formula & case & functional & remark & result \\
\hline
transfer of one oxygen atom from adsorbed RuO(acac) to the Ru(10-11) surface to leave adsorbed Ru(acac) & acac: acetylacetonate & harmonic transition-state theory on optB88-vdW//rev-vdW-DF2 & the same calculation in rev-vdW-DF2 missed its lab check on barriers; close to its periodic image, so may depend on the cell's size & log10 of the reverse reaction rate per site in s⁻¹ at unit coverages and 300 °C 7.3 \\
loss of one H atom from adsorbed AlHI to the Mo(110) surface, leaving AlI* and H* & - & harmonic transition-state theory on rev-vdW-DF2 & this method missed its lab check on barriers & log10 of the reverse reaction rate per site in s⁻¹ at unit coverages and 300 °C 11.0 \\
SiI$_{2}$CH$_{3}$* decomposition to CH$_{3}$* and SiI$_{2}$* over the Si-terminated (210) facet of TiSi (lattice parameters ordered b < c < a) & - & harmonic transition-state theory on RPBE//rev-vdW-DF2 & a bond is so stretched that an adsorbate may be little more than its pieces; further bonds break past the saddle & log10 of the reverse reaction rate per site in s⁻¹ at unit coverages and 300 °C 3.0 \\
H atom transfer from adsorbed CH$_{3}$NH$_{2}$ to the Al-terminated Al$_{3}$Ti(110) surface, leaving CH$_{2}$NH$_{2}$* & - & harmonic transition-state theory on optB88-vdW//rev-vdW-DF2 & the same calculation in rev-vdW-DF2 missed its lab check on barriers; a lower minimum than the products' lies just after the saddle & log10 of the reverse reaction rate per site in s⁻¹ at unit coverages and 300 °C 1.7 \\
splitting of chemisorbed HCO into adsorbed CH and an oxygen adatom on Si-terminated WSi$_{2}$(112) with the tetragonal structure & - & harmonic transition-state theory on optB88-vdW//rev-vdW-DF2 & the same calculation in rev-vdW-DF2 missed its lab check on barriers; the surface itself rearranges & log10 of the reverse reaction rate per site in s⁻¹ at unit coverages and 300 °C -6.3 \\
the reaction CH2NH2* → CH2NH* + H* on Mo/N-terminated β-Mo2N(001) & - & harmonic transition-state theory on rev-vdW-DF2 & this method missed its lab check on barriers & log10 of the reverse reaction rate per site in s⁻¹ at unit coverages and 300 °C -1.0 \\
O loss from MoOCl$_{4}$* to give MoCl$_{4}$* and O* on the Si-terminated (10-11) facet of hexagonal-phase MoSi$_{2}$ & - & harmonic transition-state theory on optB88-vdW//rev-vdW-DF2 & the same calculation in rev-vdW-DF2 missed its lab check on barriers; the surface itself rearranges; it probably has a faster way to split; only an estimate, as no saddle converged; further bonds break past the saddle & log10 of the reverse reaction rate per site in s⁻¹ at unit coverages and 300 °C 7.1 \\
the reaction Al(N(CH3)2)2(Me-amd)* → Al(N(CH3)2)2* + Me-amd* on Al/Co-terminated CoAl(110) & Me-amd: N,N'-dimethylacetamidinate & harmonic transition-state theory on RPBE//rev-vdW-DF2 & the program warned about an electronic state & log10 of the reverse reaction rate per site in s⁻¹ at unit coverages and 300 °C 2.1; log10 of the reactive sticking coefficient at 300 °C -16.0 \\
Ti(NH$_{3}$)Cl$_{3}$* dissociation into TiCl$_{3}$* and NH$_{3}$* on the N/Ti-terminated TiN(100) surface & - & harmonic transition-state theory on rev-vdW-DF2 & this method missed its lab check on barriers; a lower minimum than the products' lies just after the saddle & log10 of the reverse reaction rate per site in s⁻¹ at unit coverages and 300 °C 9.1 \\
Al(CH$_{3}$)Br* → AlBr* + CH$_{3}$* on W(110) & - & harmonic transition-state theory on r²SCAN+rVV10//rev-vdW-DF2 & the same calculation in rev-vdW-DF2 missed its lab check on barriers; the barrier may be far too high, as the path may not begin at the reactant's lowest pose; no saddle, as the path falls straight to the products & log10 of the reverse reaction rate per site in s⁻¹ at unit coverages and 300 °C 7.6 \\
reaction Rh(EtCp)(chd)* → Rh(cyclo[CH2CHCHCHCHCH])(EtCp)* + H* on Rh(211) & chd: 1,3-cyclohexadiene & harmonic transition-state theory on r²SCAN+rVV10//rev-vdW-DF2 & the same calculation in rev-vdW-DF2 missed its lab check on barriers; a bond is so stretched that an adsorbate may be little more than its pieces; the slab's lower magnetic state isn't used; further bonds break past the saddle & log10 of the reverse reaction rate per site in s⁻¹ at unit coverages and 300 °C -7.0 \\
the reaction SiI3N(CH3)2* → N(CH3)2* + SiI3* on Si-terminated Mo3Si(110) & - & harmonic transition-state theory on RPBE//rev-vdW-DF2 & - & log10 of the reverse reaction rate per site in s⁻¹ at unit coverages and 300 °C -1.0; log10 of the reactive sticking coefficient at 300 °C -11.9 \\
the reaction Al(CH3CH(CH2)CH3)3I* + Cu* → Al(CH3CH(CH2)CH3)2I* + Cu(CH3CH(CH2)CH3)* on Al-terminated θ-CuAl2(001) & - & harmonic transition-state theory on rev-vdW-DF2 & this method missed its lab check on barriers; the saddle is only one stage's, and another may be higher; DFT didn't follow the whole path; the saddle is mainly another motion than the bond's breaking & log10 of the reverse reaction rate per site in s⁻¹ at unit coverages and 300 °C 3.8 \\
the reaction cyclo[CCHCHCHCH]* → cyclo[CCCHCHCH]* + H* on Si-terminated TaSi2(10-12) & - & harmonic transition-state theory on rev-vdW-DF2 & this method missed its lab check on barriers; the surface itself rearranges & log10 of the reverse reaction rate per site in s⁻¹ at unit coverages and 300 °C 4.2 \\
the reaction Co(CO)3(NO)* → Co(CO)2(NO)* + CO* on Co(0001) & - & harmonic transition-state theory on optB88-vdW//rev-vdW-DF2 & the same calculation in rev-vdW-DF2 missed its lab check on barriers; it probably has a faster way to split; no saddle, as the path falls straight to the products & log10 of the reverse reaction rate per site in s⁻¹ at unit coverages and 300 °C 7.3; log10 of the reactive sticking coefficient at 300 °C 0.0 \\
splitting of surface-bound Si$_{3}$H$_{8}$ into surface-bound SiH$_{3}$SiHSiH$_{3}$ and one hydrogen adatom on the nickel/silicon-terminated (010) face of NiSi (b the shortest axis, c the longest) & - & harmonic transition-state theory on RPBE//rev-vdW-DF2 & the surface itself rearranges; a bond is so stretched that an adsorbate may be little more than its pieces; further bonds break past the saddle & log10 of the reverse reaction rate per site in s⁻¹ at unit coverages and 300 °C 6.9 \\